Computed values

Compound, Space group, System, Theory, Remark, Result
C22H14, P21, "B at the C position (BC), at (0.18, 0.66, 0.23), Wyckoff 2a", DD-RSH-CAM, -, acceptor ionization energy (−1/0) 1.66 eV; acceptor level (−1/0) below E_c 2.31 eV
ScAlB2O6 (10-14), R-3, "top layer O, then O and B, from the bulk band edges", HSE06, -, electron affinity 2.26 eV
IrF3, R-3c, "(10-10) surface, ending in IrF3 over IrF3", r2SCAN, -, energy separation of unfilled surface states below the conduction-band bottom 1.13 eV; azimuthally averaged tensile surface stress 0.6 N/m
orthorhombic SrPbO3, Pnma, "(010) surface, ending in half a plane of O over SrO, from the bulk band edges", HSE06, -, ionization energy 6.25 eV
SnCrCuS4 (001), Imma, "top layer 2 S, then 2 Sn, from the bulk band edges", HSE06, -, ionization energy 5.99 eV
InCuSr2O3S (100), P4/nmm, "top layer InCuSr2O3S, then InCuSr2O3S, from the bulk band edges", r2SCAN, -, ionization energy 3.38 eV
AlN, -, "Al-vacancy-assisted migration of Al-site Hf, wurtzite, -2 charge state", RPA+ on HSE06's orbitals, this method missed its lab check, E_mig for diffusion in three dimensions 3.00 eV
NaEuAsS4, Ama2, "(120) surface, ending in half a plane of S over half a plane of EuS2, half a plane of S and As", r2SCAN, -, azimuthally averaged tensile surface stress 0.4 N/m
monoclinic HfO2, -, N–Ti complex (N_i–Ti_Hf), PBE0, Ti_Hf–N_i can rearrange into a lower defect; N_i can rearrange into a lower defect, binding energy of the complex (energy released on pairing) for (Ti_Hf–N_i)^+3 formed from Ti_Hf^0 + N_i^+3 1.10 eV; binding energy of the complex (energy released on pairing) for (Ti_Hf–N_i)^+2 formed from Ti_Hf^0 + N_i^+2 0.54 eV; binding energy of the complex (energy released on pairing) for (Ti_Hf–N_i)^+1 formed from Ti_Hf^0 + N_i^+1 0.64 eV; binding energy of the complex (energy released on pairing) for (Ti_Hf–N_i)^-1 formed from Ti_Hf^0 + N_i^-1 0.39 eV
TiP-type ZrP (0001), -, "top layer a half layer of P, then Zr", r2SCAN, -, work function 5.21 eV
K2LiInAs2, Cmce, self-trapped hole, r²SCAN+rVV10, no self-trapped carrier was found, energy gain upon self-trapping 0.00 eV
orthorhombic inverse perovskite Ca3SiO (010), Pnma, "top layer a half layer of Ca, then CaSi, from the bulk band edges", r2SCAN, "The ionisation energy lies outside the usual range, so it may be wrong", electron affinity 1.71 eV
ZnGaAlO4, Imma, "Ga on Zn's site, in the growth that favours it most", r²SCAN with HSE06 band edges, -, E_form at the VBM (q = +1) -3.72 eV; E_form at the VBM (q = 0) 1.33 eV
W0.75Hf0.25Se2, P63/mmc, randomly substituted solid solution, r²SCAN+rVV10, -, mean separation between nearest-neighbor tungsten and selenium atoms 2.54 angstrom; mean separation between nearest-neighbor hafnium and selenium atoms 2.64 angstrom
ZrSrSi2O7 (100), P21/c, "top layer O, then O and Si", r2SCAN, -, surface energy γ 0.97 J m-2
Ge2Te2S (150), Cmc21, "top layer Ge2TeS, then 2 Te", r²SCAN+rVV10, -, work function 5.13 eV
MoTmO4F, C2/m, "missing O atom (VO), Wyckoff position 8j (0.21, 0.31, 0.16)", r²SCAN with HSE06 band edges, further charges may be stable, "PL FWHM (300 K, hole capture, initial charge +1) 0.81 eV"
TiY5N6, C2/m, "neutral missing Ti atom (VTi), Ti-rich regime", r2SCAN, -, E_f 4.42 eV
NaPb2IO6, P21/c, "(001) surface, ending in Pb over O, from the bulk band edges", HSE06, -, electron affinity 1.93 eV
CdZnTe2, I-42d, "(102) surface, ending in Te over Cd2Zn2Te2, from the bulk band edges", HSE06, -, ionization energy 5.69 eV
zircon-type VScO4, -, F at the O position (F_O), r²SCAN with HSE06 band edges, further charges may be stable, "PL FWHM (300 K, hole capture, initial charge 0) 0.71 eV"
Sr4SbAsO, I4mm, Te at the Sb position (TeSb), HSE06, -, donor level (0/+1) above E_v 1.73 eV; donor ionization energy (0/+1) 0.01 eV
TaFeBa2O6 (110), Fm-3m, "top layer a half layer of O, then Ba2FeTaO2, from the bulk band edges", r²SCAN+U, -, electron affinity 3.91 eV
C16H12CoN6S2, C2/c, "(100) surface, ending in half a plane of H over H, C, C, H, C, C, half a plane of H and C, from the bulk band edges", HSE06, -, ionization energy 5.14 eV
C14 Mn2Nb, -, single tantalum impurity atom, r2SCAN, it replaces Nb, solution energy at the solubility limit -0.01 eV; change in volume on solute incorporation -1.4 Å³ per solute atom
Zn2Ge2AsP3, C2, "(100) surface, ending in half a plane of P over ZnGe, from the bulk band edges", r2SCAN, -, electron affinity 4.11 eV
Mg6SnO8, Fm-3m, "Li on Mg's site, in the growth that favours it most", r²SCAN with HSE06 band edges, "further charges may be stable; The perfect crystal gains by a distortion that a defect or a carrier set off in another calculation, so it is probably unstable at 0 K, and these numbers are for the undistorted form", E_form at the VBM (q = +1) 2.38 eV; E_form at the VBM (q = 0) 1.42 eV; E_form at the VBM (q = -1) 2.76 eV
CuY3GeSe7, P63, "missing Y atom (VY), at the chemical potential limit most favorable to the defect", r²SCAN with HSE06 band edges, further charges may be stable, formation energy (E_F = E_g/2) 1.71 eV
GeS2, I-42d, P at the S position (PS), r²SCAN with HSE06 band edges, -, transition level (+1/+3) above E_v 0.36 eV; transition level (+1/+3) below E_c 3.34 eV; donor level (0/+1) above E_v 0.72 eV; donor ionization energy (0/+1) 2.98 eV; acceptor ionization energy (−1/0) 1.91 eV; acceptor level (−1/0) below E_c 1.79 eV
CuNbF6, Fm-3m, "(111) surface, ending in half a plane of Cu over 3 F", r2SCAN, -, computed E_gap at the surface 0.54 eV
Zn4Te3Se, P-43m, -, r²SCAN+rVV10, -, Zn–Se nearest-neighbor distance 2.49 angstrom; Zn–Te nearest-neighbor distance 2.62 angstrom
SmNa3Br6, R-3, "Sm antisite on the Na site (SmNa), Wyck. 6c, x/a = 0, y/b = 0, z/c = 0.31", r²SCAN+rVV10 with HSE06 band edges, -, number of unpaired electrons outside 4f shells in charge state +2 0.00; number of unpaired electrons outside 4f shells in charge state +1 1; number of unpaired electrons outside 4f shells in charge state -1 3